Relaxed structures from a DFT study of the reaction O-H* + Al2Me6 → O-Al2Me5* + CH4 (first ligand exchange) on α-cristobalite SiO2(101) with 4.9 single silanols per nm²

They can include metastable forms, forms that only their symmetry keeps from distorting, and reference structures, such as a clean host or a free molecule. Many lattices were held, and may come from another functional. Learned potentials proposed many of the starting structures, and made any amorphous part.

A slab (2 Al, 6 C, 34 H, 64 O and 32 Si atoms), relaxed in r2SCAN+rVV10 with the first 40 atoms held:
138
Lattice="12.8567 0 0 -2.0524 12.6918 0 0 0 27.5" pbc="T T F"
H 7.08 2.814 6
H 3.353 5.987 6
H -0.375 9.16 6
H 8.755 12.333 6
H 1.73 0.184 6.474
H 10.859 3.357 6.474
H 7.132 6.53 6.474
H 3.405 9.703 6.474
O 5.86 1.102 7.332
O 2.133 4.275 7.332
O 11.262 7.448 7.332
O 7.535 10.621 7.332
Si 6.589 2.542 7.355
Si 2.862 5.715 7.355
Si -0.866 8.888 7.355
Si 8.264 12.061 7.355
Si 2.254 0.294 7.843
O 9.266 0.518 7.774
Si 11.383 3.467 7.843
O 5.539 3.691 7.774
Si 7.656 6.64 7.843
O 1.812 6.864 7.774
Si 3.929 9.813 7.843
O 10.942 10.037 7.774
O 0 2.816 7.898
O 9.129 5.989 7.898
O 5.402 9.162 7.898
O 1.675 12.335 7.898
Si 5.232 0.017 8.345
O 2.383 1.84 8.29
Si 1.505 3.19 8.345
O 11.512 5.013 8.29
Si 10.634 6.363 8.345
O 7.785 8.186 8.29
Si 6.907 9.536 8.345
O 4.058 11.358 8.29
O 7.806 2.577 8.414
O 4.078 5.75 8.414
O 0.351 8.923 8.414
O 9.48 12.096 8.414
Si 9.101 1.717 8.851
O 10.408 2.669 8.868
Si 5.38 4.892 8.852
O 6.681 5.85 8.865
Si 1.654 8.067 8.851
O 2.955 9.023 8.866
Si 10.78 11.238 8.855
O -0.774 12.195 8.867
O 5.258 0.682 9.813
O 1.522 3.792 9.845
O 10.642 6.992 9.836
O 6.933 10.203 9.808
O 8.863 1.127 10.335
O 5.192 4.318 10.348
O 1.476 7.496 10.352
O 10.603 10.657 10.356
O 5.513 8.507 11.214
Si 6.266 9.939 11.245
O 1.746 11.704 11.195
Si 4.583 0.433 11.251
O 0.031 2.196 11.327
Si 0.879 3.576 11.308
O 9.252 5.319 11.305
Si 10.005 6.751 11.299
O 3.565 1.63 11.609
O -0.111 4.815 11.627
O 5.221 11.121 11.584
O 8.98 7.951 11.652
Si 9.374 1.305 11.861
Si 5.687 4.527 11.878
Si 1.975 7.721 11.877
Si 11.075 10.869 11.892
O 10.839 0.652 12.023
O 7.153 3.894 12.102
O 3.446 7.115 12.128
O 5.822 6.095 12.248
O 2.085 9.292 12.243
O -0.299 10.279 12.152
O 9.523 2.864 12.251
O 7.442 9.988 12.35
Si 1.252 10.67 12.344
O -1.68 12.433 12.277
O 5.745 0.431 12.376
Si 12.351 1.094 12.384
O 2.039 3.582 12.435
Si 8.697 4.248 12.399
O 11.19 6.801 12.407
Si 4.999 7.476 12.364
Si 4.998 12.242 12.734
O 8.337 0.525 12.834
Si 3.382 2.739 12.787
O 4.625 3.773 12.829
Si -0.339 5.946 12.76
O 0.931 6.946 12.839
Si 8.735 9.111 12.761
O 10.043 10.065 12.85
O 5.231 8.175 13.819
O 1.504 11.378 13.798
O 12.495 1.748 13.866
O 8.867 4.857 13.893
H 2.433 11.419 14.081
O 4.612 11.513 14.142
O 3.222 2.026 14.23
H 9.764 4.9 14.247
O -0.648 5.267 14.21
H 6.141 8.136 14.155
O 8.287 8.492 14.192
H 3.241 1.063 14.257
H 4.978 10.634 14.304
H -0.212 4.43 14.409
H -0.413 9.054 14.55
H -0.145 1.137 14.582
H 8.897 7.97 14.732
H -0.86 12.129 14.838
H 1.241 9.253 15.154
H 0.457 7.766 15.339
H 10.514 7.146 15.433
C 0.25 8.847 15.396
H 10.605 11.263 15.506
C -1.301 11.742 15.765
H 9.797 8.549 16.289
C 10.379 7.627 16.411
H -1.516 12.596 16.422
H 2.297 11.735 16.517
Al 0.001 10.545 16.627
H 9.794 6.945 17.035
Al -0.706 8.091 17.119
C 1.717 11.211 17.284
H 0.602 5.915 17.47
H 2.352 10.405 17.67
C 0.455 6.832 18.051
H 1.581 11.926 18.104
H 1.45 7.248 18.245
C -0.877 9.745 18.421
H -1.279 10.767 18.467
H 11.122 9.169 18.801
H 0.044 6.527 19.02
H -0.09 9.677 19.175

A slab (2 Al, 5 C, 30 H, 64 O and 32 Si atoms), relaxed in r2SCAN+rVV10 with the first 40 atoms held:
133
Lattice="12.8567 0 0 -2.0524 12.6918 0 0 0 27.5" pbc="T T F"
H 7.08 2.814 6
H 3.353 5.987 6
H -0.375 9.16 6
H 8.755 12.333 6
H 1.73 0.184 6.474
H 10.859 3.357 6.474
H 7.132 6.53 6.474
H 3.405 9.703 6.474
O 5.86 1.102 7.332
O 2.133 4.275 7.332
O 11.262 7.448 7.332
O 7.535 10.621 7.332
Si 6.589 2.542 7.355
Si 2.862 5.715 7.355
Si -0.866 8.888 7.355
Si 8.264 12.061 7.355
Si 2.254 0.295 7.843
O 9.267 0.518 7.773
Si 11.383 3.467 7.843
O 5.539 3.691 7.773
Si 7.656 6.64 7.843
O 1.812 6.864 7.773
Si 3.929 9.813 7.843
O 10.941 10.037 7.773
O 0 2.816 7.898
O 9.129 5.989 7.898
O 5.402 9.162 7.898
O 1.675 12.335 7.898
Si 5.232 0.017 8.345
O 2.383 1.84 8.29
Si 1.505 3.19 8.345
O 11.512 5.013 8.29
Si 10.634 6.363 8.345
O 7.785 8.186 8.29
Si 6.907 9.536 8.345
O 4.058 11.358 8.29
O 7.806 2.577 8.414
O 4.078 5.75 8.414
O 0.351 8.923 8.414
O 9.481 12.096 8.414
Si 9.111 1.724 8.843
O 10.41 2.679 8.864
Si 5.378 4.89 8.852
O 6.679 5.847 8.865
Si 1.651 8.063 8.854
O 2.952 9.023 8.867
Si 10.775 11.236 8.85
O -0.773 12.187 8.868
O 5.24 0.622 9.849
O 1.535 3.846 9.813
O 10.691 7.012 9.816
O 6.887 10.179 9.833
O 8.952 1.152 10.344
O 5.195 4.285 10.341
O 1.469 7.465 10.344
O 10.524 10.657 10.335
O 0.217 2.085 11.234
O 9.243 5.306 11.177
Si 10.02 6.727 11.248
Si 4.615 0.383 11.32
Si 0.907 3.551 11.262
O 5.499 8.49 11.271
Si 6.284 9.903 11.306
O 1.77 11.663 11.318
O -0.17 4.7 11.619
O 8.983 7.911 11.586
O 3.611 1.591 11.695
Si 11.077 10.791 11.85
O 5.267 11.085 11.75
Si 9.492 1.375 11.852
Si 5.716 4.492 11.862
Si 1.96 7.632 11.879
O -0.311 10.132 11.934
O 10.956 0.748 12.085
O 7.192 3.871 12.072
O 3.439 7.027 12.102
O 5.844 6.058 12.216
O 9.601 2.932 12.258
Si 8.726 4.288 12.333
O 2.06 9.193 12.288
Si 1.193 10.555 12.346
O -1.62 12.342 12.28
O 5.801 0.391 12.43
Si 12.512 1.063 12.37
O 2.091 3.64 12.356
O 11.175 6.728 12.38
Si 4.981 7.415 12.378
O 7.485 9.915 12.386
Si -0.374 5.848 12.748
O 8.444 0.59 12.795
Si 3.383 2.771 12.789
O 4.693 3.718 12.849
O 0.915 6.824 12.818
Si 8.779 9.019 12.753
O 10.073 9.988 12.833
Si 5.108 12.3 12.802
O -0.132 1.755 13.83
O 8.914 5.024 13.778
O 1.291 11.22 13.825
O 5.162 8.025 13.867
H 0.774 1.732 14.177
O 2.949 2.189 14.238
H 9.793 4.939 14.175
O -0.733 5.154 14.177
H 8.684 7.326 14.208
H 6.068 8.142 14.184
O 8.438 8.259 14.152
H 8.583 11.815 14.347
H -0.351 4.286 14.353
O 5.067 11.828 14.364
H 1.406 10.617 14.569
H 3.566 1.669 14.775
H 3.007 9.245 14.863
H 7.587 2.18 15.048
C 8.125 11.581 15.313
H 8.066 10.491 15.392
H 5.257 1.242 15.543
H 9.279 2.213 15.513
Al 6.415 12.482 15.523
C 8.317 1.733 15.732
H 3.835 0.167 15.77
Al 3.935 11.488 15.784
C 3.152 9.695 15.851
C 4.861 0.378 16.092
H 8.835 11.917 16.079
H 3.787 8.984 16.39
H 2.185 9.691 16.375
H 8.03 2.046 16.743
H 4.808 0.681 17.144
C 5.51 11.482 17.196
H 5.951 10.483 17.259
H 6.198 12.163 17.719
H 4.661 11.49 17.898

A slab (2 Al, 5 C, 30 H, 64 O and 32 Si atoms), relaxed in r2SCAN+rVV10 with the first 40 atoms held:
133
Lattice="12.8567 0 0 -2.0524 12.6918 0 0 0 27.5" pbc="T T F"
H 7.08 2.814 6
H 3.353 5.987 6
H -0.375 9.16 6
H 8.755 12.333 6
H 1.73 0.184 6.474
H 10.859 3.357 6.474
H 7.132 6.53 6.474
H 3.405 9.703 6.474
O 5.86 1.102 7.332
O 2.133 4.275 7.332
O 11.262 7.448 7.332
O 7.535 10.621 7.332
Si 6.589 2.542 7.355
Si 2.862 5.715 7.355
Si -0.866 8.888 7.355
Si 8.264 12.061 7.355
Si 2.254 0.295 7.843
O 9.267 0.518 7.773
Si 11.383 3.467 7.843
O 5.539 3.691 7.773
Si 7.656 6.64 7.843
O 1.812 6.864 7.773
Si 3.929 9.813 7.843
O 10.941 10.037 7.773
O 0 2.816 7.898
O 9.129 5.989 7.898
O 5.402 9.162 7.898
O 1.675 12.335 7.898
Si 5.232 0.017 8.345
O 2.383 1.84 8.29
Si 1.505 3.19 8.345
O 11.512 5.013 8.29
Si 10.634 6.363 8.345
O 7.785 8.186 8.29
Si 6.907 9.536 8.345
O 4.058 11.358 8.29
O 7.806 2.577 8.414
O 4.078 5.75 8.414
O 0.351 8.923 8.414
O 9.481 12.096 8.414
Si 9.11 1.725 8.841
Si 5.373 4.889 8.849
O 10.409 2.681 8.866
O 6.68 5.842 8.866
Si 1.653 8.063 8.851
O 2.952 9.026 8.866
Si 10.777 11.237 8.852
O -0.772 12.188 8.867
O 5.25 0.631 9.845
O 1.536 3.864 9.803
O 10.686 6.972 9.838
O 6.893 10.18 9.834
O 8.95 1.143 10.337
O 5.144 4.28 10.328
O 1.487 7.461 10.339
O 10.545 10.665 10.344
O 0.242 2.098 11.221
Si 4.638 0.381 11.318
Si 0.926 3.567 11.259
O 9.245 5.327 11.298
Si 10.067 6.722 11.303
O 5.577 8.446 11.276
Si 6.316 9.882 11.313
O 1.803 11.659 11.312
O -0.152 4.706 11.638
O 9.055 7.933 11.633
O 3.626 1.573 11.709
Si 9.509 1.351 11.838
Si 5.717 4.447 11.832
O 5.268 11.032 11.774
O 7.183 3.773 11.935
Si 2.005 7.632 11.865
O -0.277 10.142 11.94
Si -1.742 10.814 11.852
O 10.983 0.74 12.044
O 3.485 7.019 12.068
O 5.88 6.004 12.213
O 9.589 2.9 12.279
O 2.128 3.65 12.33
Si 8.679 4.236 12.343
O 2.112 9.196 12.264
Si 1.234 10.547 12.34
O -1.576 12.368 12.272
O 5.837 0.384 12.415
Si 12.532 1.076 12.35
O 11.233 6.717 12.421
Si 5.031 7.372 12.37
O 7.524 9.931 12.386
O 8.485 0.534 12.783
Si 3.393 2.763 12.79
Si -0.302 5.846 12.79
O 0.966 6.85 12.817
Si 8.826 9.056 12.775
Si 5.128 12.272 12.796
O 4.722 3.685 12.857
O 10.111 10.037 12.856
O -0.158 1.778 13.812
O 8.752 4.925 13.817
O 1.354 11.201 13.824
O 5.203 7.975 13.865
H 0.744 1.811 14.167
O 2.928 2.196 14.235
O -0.459 5.165 14.247
H 6.107 8.093 14.184
O 8.471 8.335 14.192
H -0.554 4.206 14.275
H 8.85 7.46 14.341
O 5.084 11.849 14.375
H 8.648 11.957 14.409
H 8.628 4.335 14.57
H 1.422 10.588 14.565
H 3.528 1.667 14.78
H 7.497 2.223 14.915
H 3.103 9.254 14.955
H 9.244 2.292 15.224
H 8.114 10.637 15.447
C 8.155 11.727 15.36
H 5.23 1.272 15.497
Al 6.417 12.585 15.492
C 8.297 1.857 15.572
H 3.833 0.168 15.733
Al 3.96 11.541 15.804
C 3.242 9.727 15.933
C 4.849 0.412 16.063
H 8.828 12.085 16.149
H 3.906 9.049 16.48
H 2.28 9.703 16.464
H 8.101 2.252 16.575
H 4.777 0.736 17.107
C 5.536 11.669 17.218
H 6.022 10.696 17.335
H 6.184 12.406 17.717
H 4.677 11.67 17.907

A slab (2 Al, 5 C, 30 H, 64 O and 32 Si atoms), relaxed in r2SCAN+rVV10 with the first 40 atoms held:
133
Lattice="12.8567 0 0 -2.0524 12.6918 0 0 0 27.5" pbc="T T F"
H 7.08 2.814 6
H 3.353 5.987 6
H -0.375 9.16 6
H 8.755 12.333 6
H 1.73 0.184 6.474
H 10.859 3.357 6.474
H 7.132 6.53 6.474
H 3.405 9.703 6.474
O 5.86 1.102 7.332
O 2.133 4.275 7.332
O 11.262 7.448 7.332
O 7.535 10.621 7.332
Si 6.589 2.542 7.355
Si 2.862 5.715 7.355
Si -0.866 8.888 7.355
Si 8.264 12.061 7.355
Si 2.254 0.295 7.843
O 9.267 0.518 7.773
Si 11.383 3.467 7.843
O 5.539 3.691 7.773
Si 7.656 6.64 7.843
O 1.812 6.864 7.773
Si 3.929 9.813 7.843
O 10.941 10.037 7.773
O 0 2.816 7.898
O 9.129 5.989 7.898
O 5.402 9.162 7.898
O 1.675 12.335 7.898
Si 5.232 0.017 8.345
O 2.383 1.84 8.29
Si 1.505 3.19 8.345
O 11.512 5.013 8.29
Si 10.634 6.363 8.345
O 7.785 8.186 8.29
Si 6.907 9.536 8.345
O 4.058 11.358 8.29
O 7.806 2.577 8.414
O 4.078 5.75 8.414
O 0.351 8.923 8.414
O 9.481 12.096 8.414
Si 9.111 1.723 8.843
Si 10.777 11.238 8.846
O 10.41 2.679 8.864
Si 5.377 4.89 8.853
O 6.678 5.847 8.865
Si 1.649 8.064 8.85
O 2.952 9.021 8.869
O -0.771 12.187 8.867
O 5.252 0.626 9.847
O 1.551 3.859 9.806
O 10.671 7.008 9.822
O 6.892 10.159 9.843
O 8.958 1.136 10.339
O 5.185 4.282 10.338
O 1.443 7.472 10.34
O 10.538 10.66 10.331
O 0.241 2.083 11.2
O 9.258 5.311 11.222
Si 4.656 0.367 11.325
Si 0.931 3.548 11.254
Si 10.032 6.732 11.276
O 5.516 8.473 11.309
Si 6.32 9.878 11.328
O 1.857 11.622 11.323
O -0.149 4.686 11.624
O 9.012 7.923 11.642
O 3.626 1.545 11.717
Si 9.525 1.362 11.838
Si -1.738 10.807 11.832
O 5.295 11.058 11.773
Si 5.732 4.462 11.854
Si 1.966 7.604 11.864
O -0.272 10.128 11.9
O 7.205 3.826 12.023
O 3.445 6.982 12.022
O 10.993 0.733 12.052
O 9.627 2.919 12.235
O 5.859 6.025 12.228
Si 12.545 1.064 12.34
O 2.118 3.617 12.344
Si 8.727 4.26 12.342
O 2.087 9.159 12.312
Si 1.228 10.53 12.333
O -1.558 12.359 12.251
O 5.852 0.394 12.422
O 11.215 6.724 12.379
Si 4.978 7.367 12.369
O 7.521 9.898 12.403
O 8.496 0.568 12.799
Si 3.401 2.745 12.791
O 4.717 3.682 12.846
Si -0.353 5.829 12.757
O 0.945 6.799 12.826
Si 8.845 9.05 12.802
O 10.125 10.038 12.839
Si 5.151 12.292 12.8
O -0.11 1.764 13.798
O 8.818 4.925 13.817
O 1.307 11.219 13.806
O 5.217 7.879 13.888
H 0.793 1.748 14.152
O 2.958 2.18 14.246
O -0.692 5.133 14.187
H 9.696 5.07 14.191
H -0.399 4.222 14.311
O 8.724 8.388 14.27
H 4.612 8.506 14.297
H 8.033 7.73 14.4
O 5.1 11.827 14.367
H 8.663 11.98 14.432
H 1.061 10.681 14.565
H 3.568 1.653 14.782
H 2.902 9.266 14.889
H 7.433 2.181 15.027
H 9.129 2.327 15.437
H 8.152 10.628 15.437
C 8.171 11.72 15.375
Al 6.423 12.552 15.519
H 5.236 1.196 15.615
H 3.829 0.086 15.714
C 8.209 1.789 15.696
C 3.305 9.628 15.844
Al 3.982 11.471 15.786
C 4.831 0.298 16.1
H 4.036 8.894 16.203
H 8.832 12.077 16.176
H 2.468 9.563 16.552
H 7.935 2.106 16.709
H 4.72 0.55 17.161
C 5.532 11.528 17.205
H 6.05 10.567 17.274
H 6.158 12.267 17.728
H 4.682 11.468 17.904

A slab (2 Al, 5 C, 30 H, 64 O and 32 Si atoms), relaxed in r2SCAN+rVV10 with the first 40 atoms held:
133
Lattice="12.8567 0 0 -2.0524 12.6918 0 0 0 27.5" pbc="T T F"
H 7.08 2.814 6
H 3.353 5.987 6
H -0.375 9.16 6
H 8.755 12.333 6
H 1.73 0.184 6.474
H 10.859 3.357 6.474
H 7.132 6.53 6.474
H 3.405 9.703 6.474
O 5.86 1.102 7.332
O 2.133 4.275 7.332
O 11.262 7.448 7.332
O 7.535 10.621 7.332
Si 6.589 2.542 7.355
Si 2.862 5.715 7.355
Si -0.866 8.888 7.355
Si 8.264 12.061 7.355
Si 2.254 0.294 7.843
O 9.266 0.518 7.774
Si 11.383 3.467 7.843
O 5.539 3.691 7.774
Si 7.656 6.64 7.843
O 1.812 6.864 7.774
Si 3.929 9.813 7.843
O 10.942 10.037 7.774
O 0 2.816 7.898
O 9.129 5.989 7.898
O 5.402 9.162 7.898
O 1.675 12.335 7.898
Si 5.232 0.017 8.345
O 2.383 1.84 8.29
Si 1.505 3.19 8.345
O 11.512 5.013 8.29
Si 10.634 6.363 8.345
O 7.785 8.186 8.29
Si 6.907 9.536 8.345
O 4.058 11.358 8.29
O 7.806 2.577 8.414
O 4.078 5.75 8.414
O 0.351 8.923 8.414
O 9.48 12.096 8.414
Si 9.111 1.725 8.84
O 10.41 2.681 8.867
Si 5.372 4.889 8.85
O 6.68 5.842 8.867
Si 1.653 8.063 8.852
O 2.952 9.026 8.867
Si 10.777 11.238 8.852
O -0.772 12.188 8.868
O 5.251 0.631 9.845
O 1.534 3.866 9.802
O 10.687 6.972 9.838
O 6.893 10.179 9.835
O 8.952 1.144 10.337
O 5.144 4.28 10.329
O 1.486 7.464 10.341
O 10.546 10.667 10.345
O 0.238 2.101 11.222
Si 4.637 0.38 11.318
Si 0.924 3.57 11.258
O 9.238 5.333 11.298
Si 10.065 6.725 11.303
O 5.576 8.447 11.28
Si 6.316 9.883 11.315
O 1.801 11.659 11.31
O -0.154 4.709 11.638
O 9.057 7.94 11.63
O 3.625 1.573 11.709
Si 9.509 1.354 11.837
Si 5.715 4.446 11.834
O 5.269 11.035 11.777
O 7.181 3.773 11.942
Si 2.003 7.635 11.867
O -0.278 10.145 11.946
Si -1.741 10.818 11.854
O 10.981 0.743 12.05
O 3.482 7.02 12.074
O 5.876 6.004 12.215
O 9.59 2.905 12.274
O 2.126 3.653 12.327
Si 8.678 4.239 12.343
O 2.112 9.198 12.268
Si 1.235 10.55 12.343
O -1.578 12.371 12.273
O 5.834 0.383 12.417
Si 12.531 1.08 12.353
O 11.227 6.716 12.424
Si 5.028 7.373 12.373
O 7.523 9.933 12.389
O 8.482 0.542 12.784
Si 3.389 2.764 12.789
Si -0.305 5.848 12.791
O 0.962 6.854 12.818
Si 8.827 9.06 12.775
Si 5.128 12.276 12.797
O 4.72 3.684 12.859
O 10.11 10.043 12.857
O -0.158 1.78 13.814
O 8.756 4.924 13.818
O 1.357 11.205 13.827
O 5.201 7.972 13.869
H 0.748 1.818 14.163
O 2.918 2.196 14.232
O -0.455 5.167 14.248
H 6.106 8.09 14.187
O 8.473 8.336 14.191
H -0.559 4.209 14.276
H 8.859 7.464 14.341
O 5.089 11.856 14.377
H 8.646 11.94 14.414
H 8.635 4.33 14.57
H 1.469 10.594 14.564
H 3.516 1.662 14.776
H 7.501 2.232 14.943
H 3.147 9.264 14.95
H 9.256 2.288 15.206
H 5.226 1.261 15.409
C 8.156 11.719 15.368
H 8.108 10.629 15.462
Al 6.424 12.589 15.493
C 8.315 1.861 15.579
H 3.835 0.183 15.768
Al 3.963 11.558 15.809
C 3.228 9.75 15.928
C 4.864 0.442 16.044
H 8.832 12.078 16.153
H 2.237 9.735 16.403
H 3.855 9.078 16.525
H 8.15 2.255 16.587
H 4.837 0.83 17.068
C 5.534 11.68 17.221
H 6.013 10.704 17.341
H 6.193 12.414 17.71
H 4.68 11.693 17.917

A slab (2 Al, 5 C, 30 H, 64 O and 32 Si atoms), relaxed in r2SCAN+rVV10 with the first 40 atoms held:
133
Lattice="12.8567 0 0 -2.0524 12.6918 0 0 0 27.5" pbc="T T F"
H 7.08 2.814 6
H 3.353 5.987 6
H -0.375 9.16 6
H 8.755 12.333 6
H 1.73 0.184 6.474
H 10.859 3.357 6.474
H 7.132 6.53 6.474
H 3.405 9.703 6.474
O 5.86 1.102 7.332
O 2.133 4.275 7.332
O 11.262 7.448 7.332
O 7.535 10.621 7.332
Si 6.589 2.542 7.355
Si 2.862 5.715 7.355
Si -0.866 8.888 7.355
Si 8.264 12.061 7.355
Si 2.254 0.294 7.843
O 9.266 0.518 7.774
Si 11.383 3.467 7.843
O 5.539 3.691 7.774
Si 7.656 6.64 7.843
O 1.812 6.864 7.774
Si 3.929 9.813 7.843
O 10.942 10.037 7.774
O 0 2.816 7.898
O 9.129 5.989 7.898
O 5.402 9.162 7.898
O 1.675 12.335 7.898
Si 5.232 0.017 8.345
O 2.383 1.84 8.29
Si 1.505 3.19 8.345
O 11.512 5.013 8.29
Si 10.634 6.363 8.345
O 7.785 8.186 8.29
Si 6.907 9.536 8.345
O 4.058 11.358 8.29
O 7.806 2.577 8.414
O 4.078 5.75 8.414
O 0.351 8.923 8.414
O 9.48 12.096 8.414
Si 9.105 1.72 8.846
O 10.41 2.672 8.868
Si 5.382 4.897 8.85
O 6.683 5.852 8.864
Si 1.65 8.064 8.857
O 2.954 9.02 8.866
Si 10.771 11.236 8.85
O -0.774 12.185 8.87
O 5.24 0.623 9.848
O 1.548 3.788 9.846
O 10.683 7.007 9.821
O 6.945 10.193 9.818
O 8.887 1.145 10.34
O 1.471 7.468 10.349
O 10.481 10.663 10.33
O 5.222 4.342 10.359
O 9.327 5.25 11.21
O 5.536 8.457 11.178
Si 4.606 0.355 11.312
O 0.168 2.076 11.288
Si 0.931 3.504 11.31
Si 10.054 6.696 11.266
Si 6.316 9.871 11.258
O 1.777 11.637 11.296
O 8.984 7.85 11.631
O 3.63 1.577 11.708
O -0.107 4.694 11.658
O 5.264 11.033 11.664
Si 9.459 1.306 11.845
O -0.326 10.103 11.843
Si 11.067 10.767 11.833
Si 5.748 4.544 11.878
Si 1.964 7.666 11.882
O 10.917 0.645 11.974
O 7.219 3.919 12.093
O 3.455 7.07 12.091
O 9.58 2.85 12.29
O 5.854 6.101 12.303
Si 4.991 7.464 12.345
O 2.059 9.221 12.283
O -1.647 12.309 12.313
O 5.815 0.36 12.407
Si 12.446 1.01 12.367
O 2.094 3.532 12.435
Si 8.772 4.248 12.365
O 11.223 6.731 12.382
O 7.479 9.883 12.378
Si 1.147 10.565 12.357
Si 5.102 12.233 12.72
O 8.432 0.503 12.814
Si 3.455 2.746 12.82
O 4.714 3.761 12.833
Si -0.329 5.854 12.768
O 0.956 6.832 12.837
Si 8.779 8.993 12.759
O 10.072 9.961 12.832
O 12.564 1.709 13.829
O 8.989 4.957 13.817
O 5.191 8.241 13.777
O 1.115 11.185 13.805
H 9.893 4.917 14.166
O -0.707 5.177 14.201
H 6.079 8.162 14.158
O 8.401 8.3 14.183
H 4.948 10.53 14.202
O 4.927 11.505 14.223
O 3.317 2.136 14.318
H 8.745 7.413 14.345
H -0.278 4.341 14.419
H 0.077 1.184 14.554
H 6.373 1.888 14.576
H 4.069 2.294 14.897
H 7.911 1.907 15.417
H -1.664 12.097 15.428
H 2.207 12.495 15.435
C 6.868 1.587 15.509
Al 0.631 11.057 15.478
H 1.638 0.687 15.574
H 1.319 8.583 15.773
H -0.428 8.754 15.807
C -0.733 12.392 15.934
H 2.703 10.797 15.992
Al 4.608 12.374 15.96
C 0.507 9.222 16.141
C 2.669 11.871 16.207
H 6.43 2.203 16.306
H 6.883 11.566 16.872
H -0.97 12.479 16.998
H 5.653 10.33 17.131
C 5.832 11.413 17.14
H 0.513 9.156 17.235
H 2.312 12.083 17.215
H 5.724 11.729 18.184
